Formula & Symmetry & Case & Method & Remark & Quadrupolar coupling constant χ of oxygen-17 [MHz] & Atomic spin population (Voronoi partitioning) [electrons] \\
\hline
baddeleyite-type HfO$_{2}$ & - & defect pair of a tin atom occupying a hafnium lattice site and an aluminum atom occupying a hafnium lattice site, charge 0, spin 1/2, about C1 symmetry, nucleus: O with 1 Al at 1.93 Å and 2 Hf at 2.02 to 2.04 Å, 2.63 Å from the atom with the most spin & r²SCAN on HSE06 geometries & a lower, rearranged state exists & -0.38 & 0.043 \\
beta-Ga$_{2}$O$_{3}$ & - & defect pair of a lithium atom occupying a gallium lattice site and an iron atom occupying a gallium lattice site, charge +1, spin 3, on the Ga site with 4 O at a mean 1.84 Å and the Ga site with 6 O at a mean 2.00 Å, about C1 symmetry, nucleus: O with 1 Fe at 1.71 Å, 1 Li at 1.96 Å and 1 Ga at 2.04 Å, 1.71 Å from the atom with the most spin & r²SCAN on HSE06 geometries & - & -5.61 & 0.198 \\
α-Al$_{2}$O$_{3}$ & R$\bar{3}$c & rhodium interstitial, charge 0, spin 1/2, about C1 symmetry, nucleus: O with 4 Al at 1.82 to 2.20 Å and 1 Rh at 2.10 Å, 2.1 Å from the atom with the most spin & r²SCAN on HSE06 geometries & - & 1.40 & 0.065 \\
alpha-quartz SiO$_{2}$ & - & defect pair of a silicon vacancy and a sulfur atom occupying an oxygen lattice site, charge +1, spin 1/2, about C1 symmetry, nucleus: O with 2 Si at 1.61 to 1.62 Å, 3.5 Å from the atom with the most spin & r²SCAN on HSE06 geometries & this charge is never the stable one & -5.20 & 0.013 \\